Q: What does RPBE give for oxygen at the Σ13 (31$\bar{4}$0)[0001] symmetric tilt boundary of hexagonal close-packed Ru (0.83 nm² per solute atom) (remark: only its sign in r2SCAN was checked against measurements; the host has moments that may be an artifact)?
A: The change in Griffith work of interfacial separation per solute atom (Rice-Wang, negative if embrittling), solute at the energetically preferred site on either fracture surface is -2.40 eV.

Q: What does PBEsol + Boltzmann transport with a constant mean free path give for CaZnSi (P6$_{3}$/mmc) (r2SCAN-relaxed structure) (remark: not checked against measurements)?
A: The orbital MR (B ⊥ I, Bλ = 100 T nm, three-axis average) is 1.4 %, the orbital MR (B ⊥ I, Bλ = 1000 T nm, three-axis average) is 81 %, the longitudinal Lorentz-force magnetoresistance Δρ/ρ$_{0}$ (three-axis mean, B × mean free path = 100 T nm) is 0.23 % and the longitudinal Lorentz-force magnetoresistance Δρ/ρ$_{0}$ (three-axis mean, B × mean free path = 1000 T nm) is 4.8 %.

Task: estimate the HSE06 on r2SCAN geometries result for a Zn atom (bonded to 4 O; 3.85 Å from the defect) at an O vacancy (charge 0; the missing O was bonded to 1 In, 1 Ga and 1 Zn; nearest metals Ga at 1.4 Å, In at 1.8 Å, Zn at 2.4 Å, Zn at 3.2 Å and Zn at 3.3 Å) in amorphous In-Ga-Zn-O (In:Ga:Zn = 1:1:2) (remark: such values missed their lab check; a learned potential made the glass).
Answer: ⁶⁷Zn NMR quadrupolar coupling parameter C_Q -13.7 MHz

Q: What does RPBE//rev-vdW-DF2 give for SiHF$_{3}$(ads) → SiHF$_{2}$(ads) + F(ads) on the Mo(321) surface (remark: not checked against measurements)?
A: The energy of reaction with all species adsorbed separately is -1.96 eV.

Q: What does r2SCAN+rVV10//rev-vdW-DF2 give for the reaction AlH3(N(CH3)3)* → AlH3* + N(CH3)3* on Al/Ni-terminated NiAl(110) precovered with 12.8 Al per nm² (surface cell area 0.94 nm²) (remark: the same calculation in rev-vdW-DF2 missed its lab check on clean surfaces' barriers; only an estimate, as no saddle converged; the clean surface's value is doubtful)?
A: The ΔΔE_TS (covered − clean, each vs. gas phase) is 1.01 eV.

Task: estimate the r2SCAN ΔSCF result for a N–C defect pair (N$_{\mathrm{O}}$–C$_{\mathrm{O}}$) in HfZrO$_{4}$ (Pc) (polar orthorhombic phase, Hf and Zr in alternate (001) planes, charge -1, on the O site with 2 Hf at 2.12 to 2.24 Å and 2 Zr at 2.15 to 2.26 Å and the O site with 2 Zr at 2.04 to 2.16 Å and 1 Hf at 2.13 Å, atom: Hf with 5 O at 2.03 to 2.36 Å, 1 N at 2.07 Å and 1 C at 2.31 Å, 2.1 Å from the defect) (remark: such values missed their lab check, which had only other elements; the frozen core may make Hf's shifts 10 to 20% too large).
Answer: ΔE$_{B}$(Hf 4f) relative to the perfect crystal -1.20 eV, initial-state contribution to the Hf 4f core-level shift relative to the perfect crystal -0.84 eV and ΔE$_{B}$(Hf 4f) due to final-state effects (vs. the pristine host) -0.36 eV

Task: estimate the LAK on r2SCAN geometries result for an O atom (of a hydroxyl; neighbours Zn at 1.92 Å (which has 4 O), Zn at 2.05 Å (3 O); H at 0.982 Å; 0.98 Å from the defect) at interstitial H (charge -1; as a hydroxyl; nearest metals Zn at 2.5 Å, Zn at 2.5 Å, Zn at 2.6 Å, Zn at 2.8 Å and Zn at 3.0 Å) in amorphous In-Ga-Zn-O (In:Ga:Zn = 1:3:6) (remark: such values missed their lab check; a learned potential made the glass; it may ionize in a larger cell; metals trap two of the electrons, and in HSE06 such forms are almost never as stable as charge +1).
Answer: ¹⁷O quadrupolar coupling constant C_Q -5.50 MHz and asymmetry parameter η of the electric field gradient tensor 0.62

Q: What does r2SCAN give for Cu on Ge's site at the 90° Shockley partial in Ge (Fd$\bar{3}$m) (Burgers vector 1/6⟨112⟩, line along ⟨110⟩, glide plane (111), core structure: glide set, with the double-period reconstruction, one defect per 16.1 Å of line)?
A: The shortest bond length of Cu at the dislocation core in the -1 charge state is 2.33 Å, the Löwdin charge on Cu at the dislocation core in charge state -1 is 0.78 e, the distance from the dislocation core center to the most stable site, q = -1 is 1.0 Å and the ΔV/V (Voronoi) of its most favorable site in the clean core (q = -1) is 2.6 %.

Task: estimate the a collision-limit estimate on r2SCAN-D4//PBE0-D3(BJ) result for the gas-phase reaction Ga(OMe) → Ga + OMe (remark: not checked against measurements).
Answer: upper bound on log10(k∞/s⁻¹) at 200 °C -26.5, upper bound on log10(k∞/s⁻¹) at 300 °C -19.1 and upper bound on log10(k∞/s⁻¹) at 400 °C -13.9

Task: estimate the transition-state theory on optB88-vdW//r2SCAN+rVV10 result for MoCl5 adsorbed on methylated amorphous SiO2 (a model of SiOCH), with 2.8 Si-CH3 and 1.4 OH per nm² (1.45 nm² cell, gas at 10 Pa) (remark: not checked against measurements; one patch of a glass that a learned potential made; the slab may have a lower form).
Answer: log10 of the equilibrium site occupancy (fraction of sites) by the intact molecule at 250 °C, neglecting reactions -6.1

Q: What does HSE06 give for a H–C defect pair (H$_{\mathrm{i}}$–C$_{\mathrm{Si}}$) in diamond cubic Si (M$_{tot}$ = 0 μ_B at q = +1, M$_{tot}$ = 1 μ_B at q = 0)?
A: The mass-weighted displacement ΔQ between charge states +1 and 0 is 1.00 amu^½ Å and the largest shift in atomic position between the relaxed +1 and 0 charge states is 0.11 Å.

Task: estimate the PBEsol ΔSCF on r2SCAN+rVV10 geometries result for a C atom (bonded to 3 H and N, and to Zr of the surface) of intact adsorbed HfCp(NMe2)3 on clean monoclinic ZrO$_{2}$($\bar{1}$11) slab (coverage = 0.75/nm2) (remark: not checked against measurements).
Answer: C 1s CLS (reference: C bonded to 3 H and 1 N in CpHf(NMe2)3 gas) 0.06 eV

Q: What does transition-state theory on HSE06-D3(BJ)//r2SCAN+rVV10 give for the reaction GaCl3(g) + H* → GaCl2* + HCl(g) (exchange with a surface group; the molecule's Cl atom bonds to the surface group's H atom, and the rest of the molecule stays on the surface) at a surface Al atom on AlN(0001) surface with hydrogen adatoms (H on 3 of every 4 surface atoms, 1.00 nm² slab cell) (remark: not checked against measurements)?
A: The decadic logarithm of the rate per available site in 1/s, from the gas phase over the barrier, at 1 Torr and 1100 °C is 4.2, the decadic logarithm of the rate per available site in 1/s, from the gas phase over the barrier, at 1 Torr and 1350 °C is 4.0, the decadic logarithm of the rate per available site in 1/s, from the gas phase over the barrier, at 1 Torr and 1600 °C is 3.8, the base-10 logarithm of the rate constant (s⁻¹) at 1100 °C, with the adsorbed state as the initial state is 7.6, the base-10 logarithm of the rate constant (s⁻¹) at 1350 °C, with the adsorbed state as the initial state is 8.5 and the base-10 logarithm of the rate constant (s⁻¹) at 1600 °C, with the adsorbed state as the initial state is 9.1.

Task: estimate the PBEsol on HSE06 geometries result for Cu on Ti's site in tetragonal SrTiO3 (I4/mcm) (charge -2, spin 1/2, about C1 symmetry, nucleus: Ti with 6 O at 1.80 to 2.06 Å, 3.86 Å from the atom with the most spin) (remark: hardly checked against measurements for such a metal; some of the distortion may be the host's own).
Answer: isotropic HFCC of titanium-47 -4.96 MHz and titanium-47 axial hyperfine parameter b, defined by A∥ = a + 2b -0.60 MHz

Task: estimate the r2SCAN result for an O atom (neighbours Ga at 1.90 Å (which has 3 O), Zn at 1.97 Å (4 O), In at 2.14 Å (5 O); 1.94 Å from the defect) at an O vacancy holding one H (charge -1; as H on metal; the missing O was bonded to 3 Ga; nearest metals Ga at 1.9 Å, Ga at 2.4 Å, Ga at 2.5 Å, Ga at 2.7 Å and Zn at 3.4 Å) in amorphous InGaZnO$_{4}$ cooled from the melt at 3 K/ps (remark: such values missed their lab check; a learned potential made the glass; it may ionize in a larger cell; metals trap two of the electrons, and in HSE06 such forms are almost never as stable as charge +1; the sign means little, as η is near 1).
Answer: ¹⁷O quadrupolar coupling constant C_Q 4.35 MHz and asymmetry parameter η of the electric field gradient tensor 0.99

Q: What does HSE06 on r2SCAN geometries give for the antiphase boundary on (110) in GaAs (F-43m) (after sliding sideways from the ideal structure) (remark: not checked against measurements)?
A: The fault energy per unit area is 498 mJ/m².

Task: estimate the ωB97M-V//r2SCAN+rVV10 with a CCSD(T) cluster correction result for the etch step (*N)SiF3 + H2O(g) + H2O(g) → *NH + H2O(g) + SiF3(OH)(g) (H2O breaking the last Si-N back bond, with a second H2O as the proton's relay; once the site has reacted with 2 HF; the site also has a dative bond) on beta-Si$_{3}$N$_{4}$ (0001) surface bearing 6.0 NH$_{2}$ and 6.0 NH per nm² (1.50 nm² surface cell) (remark: not checked against measurements; other bonds change too; the by-product is still bonded; the reference surface relaxed to a lower form).
Answer: reaction energy with products still adsorbed, relative to the separated reactants -1.54 eV and co-desorption energy of the two gaseous products 1.28 eV

Q: What does transition-state theory on r2SCAN+rVV10 (no better than guessing on published processes) give for the initial uptake of bis(ethylbenzene)molybdenum with no inhibitor on bare Mo(110) surface versus a methylated amorphous SiO$_{2}$ surface used to model SiOCH, with 2.8 Si-CH$_{3}$ and 1.4 OH per nm² (precursor pressure of 10 Pa) (remark: this method missed its lab check on sticking probabilities; first steps on ideal surfaces, not a film's selectivity; one patch of a glass that a learned potential made; the slab may have a lower form; this approach missed its lab check on selectivity; uptake on Mo(110) may be too high; uptake on SiOCH may be too low)?
A: The lg of the substrate-to-substrate uptake rate ratio, Mo(110) divided by SiOCH, T = 150 °C is 14.1.

Q: What does ωB97M-V//r2SCAN+rVV10 give for CH4 adsorbed on amorphous HfO2 with 6.7 OH per nm² (coverage 0.84 per nm², intact) (remark: not checked against measurements; one small patch, and a learned potential made the glass)?
A: The binding energy to the surface (negative if bound) is -0.32 eV.

Q: What does ωB97M-V/C-PCM//B3LYP-D4 give for the conversion of H$_{2}$O$_{2}$ and GaCl$_{2}$(AsH$_{2}$)(H$_{2}$O) to H$_{2}$O and GaCl$_{2}$(OAsH$_{2}$)(H$_{2}$O) in an aqueous medium (1 molar in pure water, molecules treated as undissociated, explicit solvent omitted) (remark: checked against only a few measurements)?
A: The reaction Gibbs energy Δ$_{r}$G at 25 °C is -297.3 kJ/mol.

Task: estimate the r2SCAN result for an In atom (bonded to 6 O at 2.11 to 2.33 Å) in amorphous In-Ga-Zn-O (In:Ga:Zn = 3:1:1) (undefected host, quenched structure no. 4) (remark: such values missed their lab check, which had only other elements; a learned potential made the glass).
Answer: C_Q (e²qQ/h) of ¹¹⁵In -183 MHz and asymmetry parameter η of the electric field gradient tensor 0.24

Task: estimate the r2SCAN+rVV10 result for wurtzite ZnO with 33.3% Mg on the cation sublattice ((0001) film, ε$_{xx}$ = ε$_{yy}$ = +2%, single SQS cell (Zn$_{32}$Mg$_{16}$O$_{48}$)) (remark: this method missed its lab check).
Answer: ε$_{∞}$,⊥ 3.69 and optical dielectric constant along the c-axis 3.73

Task: estimate the r2SCAN + SOC result for MgRh$_{6}$P$_{4}$ (P$\bar{6}$m2) (r2SCAN-relaxed structure).
Answer: average Fermi velocity 3.22 ×10⁵ m/s

Task: estimate the LDA on r2SCAN+rVV10 geometries result for a free-standing α-Al$_{2}$O$_{3}$(0001) slab (corundum, R$\bar{3}$c) with 8 cation layers (orientation referred to a 4.8 Å × 4.8 Å × 13.0 Å cell, in-plane strain ε$_{xx}$ = ε$_{yy}$ = +2%, uncovered faces) (remark: not checked against measurements).
Answer: surface energy σ (mean of both faces, relative to the equally strained crystal) 1.78 J m-2, energy relative to the bulk α (corundum, R-3c) phase without strain 319.5 meV per cation, energy of the equally strained crystal that it was cut from relative to the bulk α (corundum, R-3c) phase without strain 36.6 meV per cation and magnitude of the vacuum-level offset between the two faces 0.01 eV

Task: estimate the rev-vdW-DF2 result for the surface reaction SiF$_{3}$CH$_{3}$_ads → SiF$_{2}$CH$_{3}$_ads + F_ads on NiSi(111), Ni/Si termination (remark: not checked against measurements).
Answer: energy of reaction with all species adsorbed separately -0.86 eV

Task: estimate the PBE0-D3(BJ)//ωB97X-D3(BJ) result for the gas-phase addition Nb((CH3)3CN)(N(CH3)2)3 + HCl → Nb((CH3)3CNH)(N(CH3)2)3Cl (remark: not checked against measurements).
Answer: 298 K activation enthalpy for the singlet channel measured from the separated-reactant asymptote -49.3 kJ/mol

Q: What does RPBE + Boltzmann transport with electron-phonon scattering give for EuGe2-type SrGe$_{2}$ (remark: the same calculation in r2SCAN missed its lab check)?
A: The phonon-limited electrical resistivity along a at 295 K is 57.4 μΩ cm, the c-axis phonon-limited resistivity at 295 K is 149 μΩ cm, the electron-phonon resistivity ρ$_{e}$-ph at 295 K (inverse of the orientationally averaged conductivity) is 72.2 μΩ cm and the phonon-limited electron mean free path at 295 K, calculated as ρλ divided by the phonon-limited resistivity is 12.1 nm.

Task: estimate the B2GP-PLYP-D3(BJ)//ωB97X-D3(BJ) result for the gas-phase ion-pair formation e⁻ + MnBr(CO)5 → MnBr(CO)4⁻ + CO⁺ + e⁻ (remark: not checked against measurements; spin-contaminated).
Answer: 0 K thermochemical limit for the reaction 13.39 eV

Q: What does PBE0-D3(BJ) give for the gas-phase reaction HfCl4 + HF → HfFCl3 + HCl (remark: not checked against measurements; the reactants first form a complex; the barrier from the reactants' complex may be much higher)?
A: The single-step enthalpy of the transition state relative to separated reactants at 298 K is -0.9 kJ/mol and the S(TS) − ΣS(separated reactants) at 298 K and 1 bar, one step is -128 J/(mol K).

Task: estimate the HSE06 result for N on O's site in rutile SnO2 (P42/mnm) (charge +3, spin 1, about C1 symmetry, nucleus: N with 1 O at 1.27 Å and 1 Sn at 2.22 Å, part of the defect and with the most spin) (remark: this charge is never the stable one).
Answer: site-projected net spin of p character (PAW sphere) 0.867 electrons

Q: What does PBEsol on rescaled r2SCAN geometries give for a free-standing 0.31 nm thick (111) film of CoSi2 (Fm-3m) (3 atomic layers, both faces Si-terminated and cut 0.77 Å above the next Co layer, 300 K, current along [1-21]) (remark: not checked against measurements)?
A: The width-normalized ballistic conductance at ΔE$_{F}$ = -0.2 eV is 5.00 G₀/nm, the width-normalized ballistic conductance at ΔE$_{F}$ = -0.1 eV is 4.65 G₀/nm, the width-normalized ballistic conductance at ΔE$_{F}$ = +0.1 eV is 4.05 G₀/nm and the width-normalized ballistic conductance at ΔE$_{F}$ = +0.2 eV is 3.82 G₀/nm.

Task: estimate the PBEsol result for polar orthorhombic (Pca21) ZrO2 with Al on 12.5% of the cation sites, Ti on 6.25% of the cation sites and compensating vacancies on 3.12% of the O sites (stress-free, one quasi-random Zr26Al4Ti2O62 cell) (remark: not checked against measurements).
Answer: a 5.241 Å, b 4.987 Å and cell parameter c 5.061 Å